DFT results

crystal; space group; system; method; remark; result
AlAg3; Pm-3m, cubic; -; optB88-vdW; -; "DOS within ~0.4 eV of EF 0.303 states/eV per atom; Hill-averaged shear modulus GH 25.18 GPa; aggregate Young's modulus Y (VRH) 69.14 GPa; VRH Poisson's ratio 0.373; longitudinal sound speed in the polycrystalline material 3.855 km/s; polycrystalline transverse sound velocity 1.736 km/s"
AlAg; P4/mmm, tetragonal; -; DFT-r2SCAN; -; "DOS within ~0.4 eV of EF 0.335 states/eV per atom; Drude plasma energy ħω_p averaged over directions 8.213 eV; bare in-plane plasma frequency ωp,ab 8.222 eV; c-axis Drude plasma frequency 8.196 eV; directionally averaged resistivity–mean free path product 8.699 10⁻¹⁶ Ω m²; bulk resistivity × MFP, basal plane 8.502 10⁻¹⁶ Ω m²"
MgHfB4; Pmmm, orthorhombic; Ti dopant on a Hf site, 25% Ti; DFT-PBE; -; DOS within ~0.4 eV of EF 0.232 states/eV per atom
GaAlNP; Pmm2, orthorhombic; neutral Ga-on-P antisite defect, 32-atom cell; DFT-PBEsol; -; DOS within ~0.4 eV of EF 0.151 states/eV per atom
AuAgIn; F-43m; neutral Ag vacancy, 24-atom cell; DFT-PBEsol; doubtful; DOS within ~0.4 eV of EF 0.385 states/eV per atom
RbWO3; Pm-3m, cubic; -; r²SCAN+rVV10; -; DOS within ~0.4 eV of EF 0.204 states/eV per atom
Ta2GaC MAX phase; P63/mmc; N substituting for C, 1 in 8; DFT-PBE; -; DOS within ~0.4 eV of EF 0.361 states/eV per atom
Li2Ag4SnGe; R-3m, rhombohedral; neutral Ge-on-Li antisite defect, 32-atom cell; DFT-PBE; doubtful; DOS within ~0.4 eV of EF 0.262 states/eV per atom
W2Ta2S3Te5; P3m1, trigonal; -; DFT (LDA); -; DOS within ~0.4 eV of EF 0.528 states/eV per atom
CrMoN2; P-3m1, trigonal; -; DFT-PBE; -; DOS within ~0.4 eV of EF 0.678 states/eV per atom
In3Te4; Fd-3m; -; DFT-PBE; -; DOS within ~0.4 eV of EF 0.328 states/eV per atom
Pt3In7; Im-3m, cubic; neutral Pt self-interstitial, 40-atom cell; DFT (LDA); -; DOS within ~0.4 eV of EF 0.280 states/eV per atom
AlB2-type NbB2; -; Hf dopant on a Nb site, under +1.2% of biaxial strain in the (0001) plane, 1 in 8; TPSS; -; DOS within ~0.4 eV of EF 0.309 states/eV per atom
ZrTiN2; P4/mmm; under +1.5% of biaxial strain in the (001) plane; DFT-r2SCAN; -; DOS within ~0.4 eV of EF 0.409 states/eV per atom
HfNbCN; P-6m2; -; DFT-PBEsol; -; DOS within ~0.4 eV of EF 0.176 states/eV per atom
ZrMoN2; P-6, hexagonal; Pb dopant on a Zr site (3-fold site), 16.7% Pb; vdW-DF-C09; -; DOS within ~0.4 eV of EF 0.373 states/eV per atom
ordered TiSi0.5Ge0.5; P21/m, monoclinic; neutral Ti vacancy (site 4 of 4), 32-atom cell; DFT-PBE; -; DOS within ~0.4 eV of EF 0.491 states/eV per atom
WSnS2Se2; P3m1, trigonal; -; r²SCAN+rVV10; -; DOS within ~0.4 eV of EF 0.147 states/eV per atom
Cu; Fm-3m; -; r²SCAN+D3(BJ)-ATM; -; DOS within ~0.4 eV of EF 0.319 states/eV per atom
Ga4C; R-3m, rhombohedral; neutral Ga vacancy (4-fold site), 30-atom cell; DFT-r2SCAN; -; DOS within ~0.4 eV of EF 0.259 states/eV per atom
rocksalt TiC; -; -; DFT-PBE; -; DOS within ~0.4 eV of EF 0.154 states/eV per atom
PtCuAl4; I422, tetragonal; In dopant on an Al site, 6.25% In; DFT-PBE; -; DOS within ~0.4 eV of EF 0.375 states/eV per atom
Nb6BC3; C2, monoclinic; -; DFT (LDA); -; DOS within ~0.4 eV of EF 0.412 states/eV per atom
MoRu5; P-6m2; -; PW91; -; DOS within ~0.4 eV of EF 0.879 states/eV per atom
MoNiSi; F-43m, cubic; Pd dopant on a Ni site, 1 in 8; DFT-PBE; -; "DOS within ~0.4 eV of EF 0.945 states/eV per atom; net spin magnetic moment per cell 0.003 μB; highest spin moment of any atom 0.001 μB"
Pt4SSe3Te4; P3m1; -; PBE+D3(BJ); -; DOS within ~0.4 eV of EF 0.352 states/eV per atom
WMo2ReS8; Pmm2, orthorhombic; neutral S-on-Mo antisite defect (site 1 of 2), 24-atom cell; rev-vdW-DF2; doubtful: the average over energy may be far from the value at the Fermi level itself, and can even change the other way; DOS within ~0.4 eV of EF 0.143 states/eV per atom
Si2GeC; P-4m2; -; rSCAN; -; DOS within ~0.4 eV of EF 0.162 states/eV per atom
ordered W0.25Mo0.75Co; P-6m2, hexagonal; -; DFT-PBEsol; doubtful; "DOS within ~0.4 eV of EF 1.146 states/eV per atom; highest spin moment of any atom 0.527 μB"
ordered Ta0.25Nb0.75C; Pm-3m, cubic; neutral Nb vacancy, 32-atom cell; DFT-PBEsol; doubtful: the k-mesh, or the interpolation on it, may be too coarse; DOS within ~0.4 eV of EF 0.334 states/eV per atom
Pt; Fm-3m; Au substituting for Pt, 1 in 27; DFT (LDA); -; DOS within ~0.4 eV of EF 1.468 states/eV per atom
ordered Zn0.5Cd0.5O; P4/mmm, tetragonal; -; DFT-r2SCAN; doubtful; DOS within ~0.4 eV of EF 0.024 states/eV per atom